r2SCAN+rVV10 run on single Mo adatom on the Al_0.75Sn_0.25 top layer of Al(111) (remark: the added element's arrangement is assumed) finished: distance to the nearest Al atom (at the easiest hop's saddle) = 2.34 Å, height above the clean surface's outermost atom (at the easiest hop's saddle) = 0.51 Å, magnitude of its Hirshfeld spin moment (at the easiest hop's saddle) = 1.17 μB